DFT results

Task: estimate the HSE12 result for Mg$_{2}$ScCu$_{3}$ (P4/mmm) (on the lattice of Mg2ScPd3).
Answer: density of states within about 0.2 eV of the Fermi level 0.318 states/eV per atom

Q: What does HSEsol give for Pd3In (Pm-3m) (+1.6% uniaxial strain along [110])?
A: The density of states within about 0.2 eV of the Fermi level is 0.486 states/eV per atom, the mean Fermi velocity is 5.437 10⁵ m/s, the energy relative to the unstrained cell is 1.125 meV/atom and the uniaxial stress, positive in tension is 1.208 GPa.

Q: What does DFT-PBEsol give for CsCl-type cobalt monosilicide (+0.5% uniaxial strain along [001])?
A: The density of states within about 0.2 eV of the Fermi level is 0.896 states/eV per atom, the mean Fermi velocity is 2.596 10⁵ m/s, the spin polarisation near the Fermi level is -52.36 %, the largest spin moment on one atom is 0.471 μB, the energy relative to the unstrained cell is -0.182 meV/atom and the uniaxial stress, positive in tension is -0.672 GPa.

Q: What does TM give for GaSn (C2/m)?
A: The density of states within about 0.2 eV of the Fermi level is 0.466 states/eV per atom.

Task: estimate the OFR2 result for V3IrRh2 (C2/m).
Answer: density of states within about 0.2 eV of the Fermi level 1.069 states/eV per atom

Task: estimate the vdW-DF-cx result for MgLaCu$_{2}$Ge$_{2}$ (P$\bar{3}$m1) (on the lattice of MgLaPd2Ge2).
Answer: density of states within about 0.2 eV of the Fermi level 0.399 states/eV per atom

Task: estimate the DFT (LDA) result for HfTiIr2Ag2Ga2 (P-4m2) (on the lattice of HfTiIr2Cu2Ga2).
Answer: density of states within about 0.2 eV of the Fermi level 0.660 states/eV per atom

Task: estimate the DFT-PBEsol result for Ni4AlAs3 (P-6m2).
Answer: density of states within about 0.2 eV of the Fermi level 0.556 states/eV per atom

Q: What does DFT (LDA) give for MgPtPdSi (F$\bar{4}$3m)?
A: The density of states within about 0.2 eV of the Fermi level is 0.392 states/eV per atom and the mean Fermi velocity is 8.077 10⁵ m/s.

Q: What does DFT-r2SCAN give for HfTiMo$_{6}$ (Cmmm)?
A: The density of states within about 0.2 eV of the Fermi level is 0.800 states/eV per atom.

Q: What does TM give for VTiGe (P$\bar{6}$2m)?
A: The density of states within about 0.2 eV of the Fermi level is 0.793 states/eV per atom.

Q: What does TM give for LuPd$_{2}$Ag (P4/mmm) (on the lattice of ScPd2Ag)?
A: The density of states within about 0.2 eV of the Fermi level is 0.399 states/eV per atom and the mean Fermi velocity is 2.623 10⁵ m/s.

Task: estimate the DFT-r2SCAN result for Sc2ZrAl6 (P6/mmm).
Answer: density of states within about 0.2 eV of the Fermi level 0.318 states/eV per atom

Q: What does HSEsol give for ZrNbMo$_{4}$ (P$\bar{3}$m1) (on the lattice of WNbMo4)?
A: The density of states within about 0.2 eV of the Fermi level is 0.531 states/eV per atom.

Q: What does DFT-r2SCAN give for Fe$_{7}$Al$_{2}$ (P$\bar{3}$m1) (at 3 GPa)?
A: The density of states within about 0.2 eV of the Fermi level is 0.492 states/eV per atom, the spin polarisation near the Fermi level is -38.57 % and the largest spin moment on one atom is 2.619 μB.

Q: What does r²SCAN+D3(BJ)+SOC give for HfTiSe$_{4}$ (P2/m) (at 4 GPa)?
A: The density of states within about 0.2 eV of the Fermi level is 0.173 states/eV per atom.

Q: What does MS1 give for Sc2HfAlC (P4/mmm)?
A: The density of states within about 0.2 eV of the Fermi level is 0.374 states/eV per atom.

Q: What does rVV10 give for titanium(I) fluoride (R$\bar{3}$m) (-2% biaxial strain in the (0001) plane)?
A: The density of states within about 0.2 eV of the Fermi level is 0.350 states/eV per atom, the mean Fermi velocity is 1.824 10⁵ m/s, the energy relative to the unstrained cell is 8.703 meV/atom and the mean in-plane stress, positive in tension is -5.314 GPa.

Task: estimate the rSCAN result for ScAg5Si (P4/mmm).
Answer: density of states within about 0.2 eV of the Fermi level 0.485 states/eV per atom

Task: estimate the DFT-r2SCAN result for RuNi$_{5}$Sn$_{2}$ (I4/mmm).
Answer: density of states within about 0.2 eV of the Fermi level 0.776 states/eV per atom, spin polarisation near the Fermi level -65.26 % and largest spin moment on one atom 0.536 μB

Task: estimate the DFT (LDA) result for Sc2As (P4/nmm).
Answer: density of states within about 0.2 eV of the Fermi level 0.742 states/eV per atom, shear modulus (Hill average) 65.55 GPa, Young's modulus (Hill average) 161.2 GPa, elastic constant C11 167.8 GPa, elastic constant C12 60.41 GPa and elastic constant C13 52.74 GPa

Task: estimate the MS-PBEl result for CaAgMgSi$_{2}$ (I$\bar{4}$m2).
Answer: density of states within about 0.2 eV of the Fermi level 0.191 states/eV per atom

Task: estimate the MS-B86bl result for HfV$_{2}$WN$_{4}$ (Pmm2).
Answer: density of states within about 0.2 eV of the Fermi level 0.334 states/eV per atom

Q: What does DFT (LDA) give for ZrTi$_{2}$Pd (P4/mmm)?
A: The density of states within about 0.2 eV of the Fermi level is 0.920 states/eV per atom and the mean Fermi velocity is 2.925 10⁵ m/s.

Q: What does DFT-r2SCAN give for LaPtAl$_{4}$Ge$_{2}$ (R$\bar{3}$m) (on the lattice of LaNiAl4Ge2)?
A: The density of states within about 0.2 eV of the Fermi level is 0.205 states/eV per atom.

Q: What does DFT-r2SCAN give for rocksalt scandium monoselenide (-0.75% biaxial strain in the (110) plane)?
A: The density of states within about 0.2 eV of the Fermi level is 0.595 states/eV per atom, the mean Fermi velocity is 6.673 10⁵ m/s, the energy relative to the unstrained cell is 1.137 meV/atom and the mean in-plane stress, positive in tension is -1.233 GPa.

Q: What does TPSS give for VPd$_{5}$Zn (P4/mmm)?
A: The density of states within about 0.2 eV of the Fermi level is 0.443 states/eV per atom.

Q: What does DFT-r2SCAN give for Mg$_{2}$Li (C2/c)?
A: The density of states within about 0.2 eV of the Fermi level is 0.407 states/eV per atom, the Drude plasma energy (mean over directions) is 6.486 eV and the resistivity times mean free path, ρλ (mean over directions) is 11.51 10⁻¹⁶ Ω m².

Task: estimate the AM05+SOC result for Hf$_{2}$NbPt (Fm$\bar{3}$m).
Answer: density of states within about 0.2 eV of the Fermi level 1.111 states/eV per atom

Task: estimate the DFT-PBEsol result for Au2AgNiIn2 (P-4m2).
Answer: density of states within about 0.2 eV of the Fermi level 0.512 states/eV per atom

Task: estimate the HISS result for TaRhPtCu (F$\bar{4}$3m).
Answer: density of states within about 0.2 eV of the Fermi level 0.532 states/eV per atom and mean Fermi velocity 5.068 10⁵ m/s

Q: What does TPSS give for HfTaNbC$_{3}$ (P3m1)?
A: The density of states within about 0.2 eV of the Fermi level is 0.285 states/eV per atom.